First-principles data

HSE06-D3(BJ)//r2SCAN+rVV10 with a ωB97M-V cluster correction predicts that the reaction O-AlMe(OiPr)* + H2O → O-AlMe(OH)* + iPrOH (co-reactant's ligand exchange; following O-H* + AlMe2(OiPr) → O-AlMe(OiPr)* + CH4; the grafted Al is bonded to one O and one OH of the surface) on (101) face of α-cristobalite (SiO2) bearing 4.9 single silanols (≡Si–OH) per square nanometre (1.63 nm² supercell) (remark: r2SCAN+rVV10 missed its lab check on barriers) has a ΔE‡ relative to the adsorbed reactants of 0.46 eV, an ETS relative to the separated reactants of -0.51 eV, an Ea,rev (from adsorbed products) of 0.18 eV and an overall barrier Eb (biggest climb from any state to a downstream state, up to and including desorption) of 1.51 eV.